Simulation summary

Within r2SCAN+rVV10, a C atom (in C3H7Cl2Si; bonded to 2 H, C and Si) of the adsorbed product of the step O-H* + Si(nPr)Cl3 → O-Si(nPr)Cl2* + HCl on α-cristobalite SiO2(101) surface with 4.9 single silanol groups per nm² (areal coverage of 0.61 per square nanometer) (remark: the product may have lower forms) is found to have a C-H bond distance of 1.10 Å, an interatomic distance between bonded C atoms of 1.54 Å, a C-Si bond distance of 1.84 Å and a vertical position with respect to the top non-H surface atom prior to adsorption of 1.9 Å.